Simulation summary

| Compound | Case | Theory | Remark | 200 °C forward rate constant, log10(k/s⁻¹) | 300 °C forward rate constant, log10(k/s⁻¹) | 400 °C forward rate constant, log10(k/s⁻¹) | lg(k_rev/s⁻¹) at 300 °C, site-normalised, unit coverages | Base-10 logarithm of the reaction probability per incident gas molecule at 300 °C, if not blocked by the layer |
|---|---|---|---|---|---|---|---|---|
| elementary step SiH3CH3* → SiH2CH3* + H* on the Si termination of Mo3Si(110) at 8.9 nm⁻² Cl precoverage | 1.35 nm² cell | harmonic transition-state theory on optB88-vdW//rev-vdW-DF2 | the same calculation in rev-vdW-DF2 missed its lab check on clean surfaces' barriers; the layer rearranges into a higher form than its reference, and a lower one may exist; only an estimate, as no saddle converged | -1.4 | 0.7 | 2.1 | 9.3 | -12.0 |